{"compound": "HfO2 in the polar orthorhombic Pca2_1 structure with Al replacing 6.25% and Si replacing 3.12% of the cations, charge-balanced by vacancies on 1.56% of the O sites", "system": "zero stress, one Hf29Al2SiO63 special quasirandom structure (SQS)", "method": "r2SCAN", "remark": "not checked against measurements", "unit-cell dimension a [Å]": 5.255, "b-axis lattice constant [Å]": 4.983, "unit-cell dimension along the c axis [Å]": 5.036}